Calculated properties

HSE06-D3(BJ)//r²SCAN+rVV10 with a CCSD(T) cluster correction run on α-quartz SiO2(10-10) with 7.6 vicinal silanols per nm², etch step (*O)3Si(OH) + HF(g) + H2O(g) → (*O)2SiF(OH) + *OH + H2O(g) (HF breaking the Si-O back bond, with H2O as the proton's relay), 1.31 nm² slab model (remark: not checked against measurements; a better way to the gas may need less) finished: E_des of the gaseous product = 0.41 eV
rev-vdW-DF2//r²SCAN+rVV10 run on bare GaAs(110), etch step *AsH2 + *AsH → *As + AsH3(g) (AsH3 forming from AsH2 and a neighbouring AsH; once the site has reacted with 3 HBr), 1.35 nm² cell (remark: not checked against measurements; a better way to the gas may need less; the product's form varies between like surfaces) finished: E_des of the gaseous product = 0.84 eV
HSE06-D3(BJ)//r²SCAN+rVV10 run on Si(110) with a single hydrogen atom chemisorbed on each first-layer silicon atom, etch step (*Si)SiCl3 → *SiCl + SiCl2(g) (SiCl2 leaving; once the site has reacted with 2 HCl), 1.25 nm² slab model (remark: r2SCAN+rVV10 missed its lab check on desorption; may include the relief of strain in an etched pit; other bonds change too) finished: E_des of the gaseous product = 0.52 eV
RPBE//r²SCAN+rVV10 run on β-Si3N4(0001) with 6.0 NH2 and 6.0 NH per nm², etch step (*N)2(*NH)SiF + HF(g) + H2O(g) → (*N)(*NH)SiF2 + *NH + H2O(g) (HF breaking the Si-N back bond (to *N), with H2O as the proton's relay), 1.50 nm² cell (remark: not checked against measurements; a better way to the gas may need less) finished: E_des(product) = 0.18 eV